Computed values

MgCN$_{2}$ (space group R$\bar{3}$m, #166), Cd atom occupying a Mg lattice site (Cd$_{Mg}$), sublattice concentration 1/8
functional: HSE06 hybrid DFT
calculated largest energy gap near the Fermi level: 4.400 eV
calculated E$_{LUMO}$ − E$_{HOMO}$: 4.400 eV